Computed values

- aqueous oxidation of the Si-H bond of Si(SiH3)(PH2)(OH)-H (a cluster model of silicon with phosphorus) by H2O2, microsolvated by 3 additional H2O, c(etchant) = 1 mol/L, oxidation in multiple steps: PBE0-D3(BJ)/SMD//B3LYP-D4 (remark: this method missed its lab check; the change with temperature is unreliable) log10(k_Eyring/s⁻¹) per bond at 80 °C with 1 mol/L etchant -3.4
- gas-phase silylation reaction AlCl3 + SiH4 → Al(SiH3)Cl2 + HCl: transition-state theory with Eckart tunneling on ωB97M-V//ωB97X-D3(BJ) (remark: not checked against measurements) log10 k at 100 °C (high-pressure limit, k in cm³ molecule⁻¹ s⁻¹) -35.9, log10 k at 200 °C (high-pressure limit, k in cm³ molecule⁻¹ s⁻¹) -30.9, log10 k at 300 °C (high-pressure limit, k in cm³ molecule⁻¹ s⁻¹) -27.6, log10 k at 400 °C (high-pressure limit, k in cm³ molecule⁻¹ s⁻¹) -25.3
- reaction Ir(Me-amd)(CO)2(g) + 1/2 O3(g) → Ir(s) + CH3NC(CH3)NCH2(g) + 2 CO(g) + 1/2 O2(g) + 1/2 H2O(g), Me-amd: N,N'-dimethylacetamidinate: rev-vdW-DF2 (remark: this method missed its lab check, putting depositions too far uphill) electronic energy change of the reaction, ΔE 0.69 eV, Gibbs free energy change at 200 °C for gaseous reactants and products each at 1 bar -1.19 eV, Gibbs free energy change at 300 °C for gaseous reactants and products each at 1 bar -1.54 eV, Gibbs free energy change at 400 °C for gaseous reactants and products each at 1 bar -1.89 eV
- aqueous-phase reaction SiH(GeH3)2-SiH3 + OH⁻ (Si–Si cleavage, SiGe cluster model), with 3 extra explicit water molecules and 1 M etchant, via an associative route: PBE0-D3(BJ)/SMD//B3LYP-D4 (remark: this method missed its lab check; in ωB97M-V/SMD it lies below a neighboring minimum, so is no barrier from that side) free energy of the H-transfer transition state TS3 relative to the isolated reactants at 25 °C 48.4 kJ mol⁻¹
- InGaZnO4 quenched into the amorphous state at 3 K ps⁻¹, Zn atom (neighbours O at 1.94, 1.95, 2.03 and 2.09 Å; nearest metal Zn at 2.67 Å), defect-free, melt-quenched sample 4: HSE06 ΔSCF on r2SCAN geometries (remark: not checked against measurements; a learned potential made the glass) Zn 2p binding energy relative to the average for zinc in the defect-free film 0.26 eV
- monoclinic HfO2, Rh-on-Hf substitution, net magnetization 1 μB (q = -4), 0 μB (q = -5): HISS (remark: one charge is never the lowest (negative U); such barriers missed their lab check, and real ones can be far lower) height of the crossing point above the initial-state minimum in the configuration coordinate diagram, electron capture at q = -4 0.11 eV, Marcus electron-capture barrier, q = -4 0.09 eV
- intermediate of the gas-phase ligand exchange Ru(EtCp)2 + AlH3 → RuH(EtCp) + AlH2(EtCp), S = 0, new bonds formed and old bonds not yet broken: ωB97X-D3(BJ) Ru-C bond length (bond that breaks during the reaction) 2.28 Å, MBO of the Ru–C bond that breaks in the reaction 0.95, Al-H bond length (bond that breaks during the reaction) 1.79 Å, MBO of the Al–H bond that breaks in the reaction 0.46, r(Ru–H) for the bond made in the reaction 1.67 Å, Mayer bond order of the new Ru–H bond made by the reaction 0.47
- Ta(NMe2)5 adsorbed on 4H-SiC(0001), with one OH on each top Si atom, molecular adsorbate, areal density 1.02 nm⁻²: ωB97M-V//r2SCAN+rVV10 (remark: not checked against measurements; an idealized termination) adsorption energy, defined as E(adsorbate/surface) − E(surface) − E(free adsorbate) -0.92 eV
- conversion of SiF3(OSiH3) and NH2OH to SiF3(ONH2) and SiH3(OH) in an aqueous medium, undissociated solutes at 1 mol L⁻¹ in pure water, no explicit solvent molecules: LC-ωPBE-D3(BJ)/SMD//B3LYP-D4 (remark: checked against only a few measurements) free-energy change ΔG from reactants to products at 25 °C 24.5 kJ mol⁻¹
- SiI3CH3* → SiI2CH3* + I* on the Si-terminated tetragonal WSi2(112) surface: harmonic transition-state theory on r2SCAN+rVV10//rev-vdW-DF2 (remark: the same calculation in rev-vdW-DF2 missed its lab check on barriers) log10 of the rate constant of the forward reaction in s⁻¹ at 200 °C 8.8, log10 of the rate constant of the forward reaction in s⁻¹ at 300 °C 9.6, log10 of the rate constant of the forward reaction in s⁻¹ at 400 °C 10.1, log10 kb (s⁻¹ per site, unit coverages) at 300 °C -5.5, log10 of the reactive sticking coefficient at 300 °C -1.2
- polar orthorhombic (Pca21) ZrO2 with Er on 6.25% of the cation sites and compensating vacancies on 1.56% of the O sites, σ = 0, single SQS configuration, Zr30Er2O63: r2SCAN+rVV10 cell volume normalized per cation site 34.22 Å3, average polar anion displacement relative to the fluorite structure 0.270 Å
- Si, interstitial Re, charge 0, spin 1/2, about D2 symmetry, nucleus: Si with 4 Si at 2.35 to 2.36 Å, 4.5 Å from the atom with the most spin, mean of 4 alike, the lower in isotropic coupling's size of 2 such: DD-PBE0 on HSE06 geometries (remark: sensitive to the k-mesh) ∫(ρ↑ − ρ↓) dV over the atom's Voronoi cell 0.006 electrons
- fourth transition state in the aqueous oxidation of the Ga-P bond of GaCl2(H2O)-PH2 (a cluster model of GaP) by H2O2, 3 further explicit waters, etchant at 1 mol/L, multistep oxidation; at this point: Ga-P breaks: ωB97M-V/SMD//B3LYP-D4 Ga-P Wiberg bond order (bond to the leaving group) 0.18, central Ga atomic charge (IAO) 1.01 e, leaving-phosphorus IAO charge 0.60 e
- wurtzite-structure Al0.75Sc0.25N with 2.08% of its cation sites occupied by In, σ = 0, monodomain, single SQS configuration, Al35Sc12InN48: PBEsol (remark: not checked against measurements) piezoelectric stress constant e33 2.27 C m⁻², piezoelectric stress constant e31 -0.73 C m⁻², piezoelectric stress constant e15 -0.29 C m⁻², effective piezoelectric stress coefficient e31,f of a clamped film -1.98 C m⁻²
- the gas-phase reaction GeEt → Ge + Et: a collision-limit estimate on ωB97M-V//PBE0-D3(BJ) (remark: not checked against measurements) log10 of the upper limit to the high-pressure-limit rate constant (s⁻¹) at 200 °C -8.9, log10 of the upper limit to the high-pressure-limit rate constant (s⁻¹) at 300 °C -4.5, log10 of the upper limit to the high-pressure-limit rate constant (s⁻¹) at 400 °C -1.4
- ZnS [No. 216], decohesion between adjacent (110) planes, separated between two adjacent mixed Zn–S layers, originally 1.91 Å apart: HSE06 on r2SCAN geometries (remark: not checked against measurements) relaxed work of separation W_sep in the 1×1 surface cell (both surfaces combined) 0.948 J m⁻²